Calculated properties

According to PBEsol, Cd5HgSe6 in P3m1 (remark: without LO-TO splitting) has a highest Γ-point phonon frequency of 196 1/cm.